aqueous [Y(C2O4)(H2O)7]⁺ ion, tricapped trigonal prismatic, singlet, ligand bound by 2 carboxyl O; ligand, in any protonation state: oxalate by ωB97M-V/SMD//B3LYP-D4 with no outer waters => lowest Wiberg bond order from Y to the ligand's carboxyl O 0.35, highest Wiberg bond order from Y to the ligand's carboxyl O 0.38, lowest Wiberg bond order from Y to water 0.25, highest Wiberg bond order from Y to water 0.30